DFT results

According to DFT-r2SCAN, WFe4Al (F-43m) has an imaginary dielectric function ε$_{2}$ (interband only) at 0.5 eV of 68, an imaginary dielectric function ε$_{2}$ (interband only) at 0.75 eV of 74, an imaginary dielectric function ε$_{2}$ (interband only) at 1 eV of 44, an imaginary dielectric function ε$_{2}$ (interband only) at 1.25 eV of 36, an imaginary dielectric function ε$_{2}$ (interband only) at 1.5 eV of 35 and an imaginary dielectric function ε$_{2}$ (interband only) at 2 eV of 26. At the DFT-r2SCAN level, La2ZrPt4Ga3 (P-4m2) shows an imaginary dielectric function ε$_{2}$ (interband only) at 3 eV of 9.9 and an imaginary dielectric function ε$_{2}$ (interband only) at 5 eV of 9.3. At the DFT-r2SCAN level, Sc4NiPd3 (P4/mmm) shows an imaginary dielectric function ε$_{2}$ (interband only) at 3 eV of 6.3 and an imaginary dielectric function ε$_{2}$ (interband only) at 5 eV of 14. At the DFT-r2SCAN level, Nb$_{3}$Zn$_{2}$N (P4$_{1}$32) shows an imaginary dielectric function ε$_{2}$ (interband only) at 3 eV of 18 and an imaginary dielectric function ε$_{2}$ (interband only) at 5 eV of 9.9. According to DFT-r2SCAN, ScHf$_{3}$ (Imm2) has an imaginary dielectric function ε$_{2}$ (interband only) at 3 eV of 18 and an imaginary dielectric function ε$_{2}$ (interband only) at 5 eV of 6.1. At the DFT-r2SCAN level, Ta6InSb (Pm-3) shows an imaginary dielectric function ε$_{2}$ (interband only) at 3 eV of 18 and an imaginary dielectric function ε$_{2}$ (interband only) at 5 eV of 13. According to DFT-r2SCAN, ZrNbAg$_{2}$Ge$_{4}$ (P4mm) has an imaginary dielectric function ε$_{2}$ (interband only) at 3 eV of 15 and an imaginary dielectric function ε$_{2}$ (interband only) at 5 eV of 13. According to DFT-r2SCAN, Ca2Pt4Ga3Bi (P-4m2) has an imaginary dielectric function ε$_{2}$ (interband only) at 3 eV of 7.7 and an imaginary dielectric function ε$_{2}$ (interband only) at 5 eV of 7.4. At the DFT-r2SCAN level, eta-carbide-type Ti$_{4}$Cu$_{2}$O shows an imaginary dielectric function ε$_{2}$ (interband only) at 3 eV of 17 and an imaginary dielectric function ε$_{2}$ (interband only) at 5 eV of 8.2. According to DFT-r2SCAN, CuSbF$_{6}$ (P$\bar{3}$1c) has an imaginary dielectric function ε$_{2}$ (interband only) at 3 eV of 0.00 and an imaginary dielectric function ε$_{2}$ (interband only) at 5 eV of 0.49. At the DFT-r2SCAN level, Ti$_{4}$RhPt$_{3}$ (Pm) shows an imaginary dielectric function ε$_{2}$ (interband only) at 3 eV of 21 and an imaginary dielectric function ε$_{2}$ (interband only) at 5 eV of 13. According to DFT-r2SCAN, LaGaAl (P$\bar{6}$m2) has an imaginary dielectric function ε$_{2}$ (interband only) at 0.5 eV of 9.2, an imaginary dielectric function ε$_{2}$ (interband only) at 0.75 eV of 12, an imaginary dielectric function ε$_{2}$ (interband only) at 1 eV of 14, an imaginary dielectric function ε$_{2}$ (interband only) at 1.25 eV of 18, an imaginary dielectric function ε$_{2}$ (interband only) at 1.5 eV of 20 and an imaginary dielectric function ε$_{2}$ (interband only) at 2 eV of 15. According to DFT-r2SCAN, YRh$_{2}$Si (Cmcm) has an imaginary dielectric function ε$_{2}$ (interband only) at 0.5 eV of 45, an imaginary dielectric function ε$_{2}$ (interband only) at 0.75 eV of 34, an imaginary dielectric function ε$_{2}$ (interband only) at 1 eV of 28, an imaginary dielectric function ε$_{2}$ (interband only) at 1.25 eV of 29, an imaginary dielectric function ε$_{2}$ (interband only) at 1.5 eV of 31 and an imaginary dielectric function ε$_{2}$ (interband only) at 2 eV of 24. At the DFT-r2SCAN level, NiCuZn (C2/c) shows an imaginary dielectric function ε$_{2}$ (interband only) at 3 eV of 10 and an imaginary dielectric function ε$_{2}$ (interband only) at 5 eV of 7.5. According to DFT-r2SCAN, WRhPt$_{3}$ (C2/c) has an imaginary dielectric function ε$_{2}$ (interband only) at 0.5 eV of 120, an imaginary dielectric function ε$_{2}$ (interband only) at 0.75 eV of 76, an imaginary dielectric function ε$_{2}$ (interband only) at 1 eV of 60, an imaginary dielectric function ε$_{2}$ (interband only) at 1.25 eV of 47, an imaginary dielectric function ε$_{2}$ (interband only) at 1.5 eV of 41 and an imaginary dielectric function ε$_{2}$ (interband only) at 2 eV of 48. According to DFT-r2SCAN, V4Mo3Pt (P4/mmm) has an imaginary dielectric function ε$_{2}$ (interband only) at 3 eV of 23 and an imaginary dielectric function ε$_{2}$ (interband only) at 5 eV of 11.